According to ωB97X-D3(BJ), the gas-phase reaction HfCl4 + cyclo[NHSiH2NHSiH2] → Hf(NHSiH2NHSiH2Cl)Cl3 (second reactant: a molecular model of a silazane ring of two Si; surface modeled: silicon nitride) (remark: the new group bends back onto the metal, which a surface may not allow) has a Hirshfeld charge on the Hf in the product of 0.65 e and a Hirshfeld charge on the Si at the reaction site in the product of 0.38 e.